{"formula": "2H-ZnS(11-20) slab", "case": "7.7 Å film", "xc": "HSE06@PBE", "electron affinity [eV]": 3.31, "observed": "ZnS (cubic, F-43m): electron affinity 3.9 eV (298 K)"}
{"formula": "Al3InP2As2", "sg": "Pm", "xc": "PET-OMat-S+D3(BJ) (machine-learned potential)", "volume [Å³/atom]": 22.7}
{"formula": "Cd4S2SeTe", "sg": "Pm", "xc": "r2SCAN meta-GGA", "mean electron effective mass [m_e]": 0.12}
{"formula": "ordered Ta0.25Nb0.75Se2", "sg": "P2/m", "case": "neutral vacant Se site (Va_Se) (site 3 of 4), 24-atom cell, from the pure elements", "xc": "r2SCAN meta-GGA", "formation energy [eV]": 2.91}
{"formula": "MnAl", "sg": "P4/mmm", "case": "(110) surface, 3.9 Å film", "xc": "DFT-LDA", "calculated band gap [eV]": 0.00}
{"formula": "AuLaGe(11-20) slab", "sg": "P63mc", "case": "9.0 Å film", "xc": "DFT (PBEsol)", "surface energy [J/m2]": 1.28}
{"formula": "CoNiSi2", "sg": "Pmm2", "case": "Zn substituting for Ni, 12.5% Zn", "xc": "DFT (PBE)", "density of states within about 0.4 eV of the Fermi level [states/eV per atom]": 0.375, "spin polarisation near the Fermi level [%]": -13.56, "net spin moment of the cell [μB]": 1.024, "largest spin moment on one atom [μB]": 0.145}
{"formula": "InCl", "sg": "Cmcm", "case": "neutral H interstitial defect (H_i), 24-atom cell", "xc": "DFT (PBE)", "calculated widest gap near the Fermi level [eV]": 0.550, "calculated gap between filled and empty levels [eV]": 0.000}
{"formula": "Ta3S5Te", "sg": "Cm", "case": "nanosheet, 2 layers", "xc": "PBE+D3(BJ)", "mean distance to the nearest neighbour [Å]": 2.469, "height between the outermost atoms [Å]": 9.780, "mean spacing of the layers [Å]": 6.271}
{"formula": "CuPt-type GaAs0.5Sb0.5(11-20) slab", "case": "4.2 Å film", "xc": "DFT-LDA", "remark": "doubtful: it includes the strain energy of another functional's geometry", "surface energy [J/m2]": 0.56}
{"formula": "VSnS3Se", "sg": "P21/m", "case": "sheet, 1 layer", "xc": "PBE+D3(BJ)", "remark": "doubtful", "work function [eV]": 5.64}
{"formula": "ordered PtSe1.25Te0.75", "sg": "P3m1", "case": "Bi replacing Se (Bi_Se) (site 3 of 5), 20% Bi", "xc": "DFT-LDA", "density of states within about 0.4 eV of the Fermi level [states/eV per atom]": 0.355}
{"formula": "CdCl2-type NiI2", "case": "neutral vacant I site (Va_I), 24-atom cell", "xc": "vdW-DF-cx", "net spin moment of the cell [μB]": 1, "largest spin moment on one atom [μB]": 1.204}
{"formula": "AgMg2", "sg": "I4/mmm", "xc": "DFT (PBE)", "remark": "doubtful", "density of states within about 0.4 eV of the Fermi level [states/eV per atom]": 0.223}
{"formula": "ordered Ga0.5Al0.5N", "sg": "R-3m", "case": "C replacing N (C_N), 12.5% C", "xc": "r2SCAN meta-GGA", "calculated widest gap near the Fermi level [eV]": 1.619, "calculated gap between filled and empty levels [eV]": 0.000}
{"formula": "Ta3CN2", "sg": "Amm2", "case": "(010) surface, 18.3 Å film", "xc": "DFT (PBEsol)", "work function [eV]": 4.48}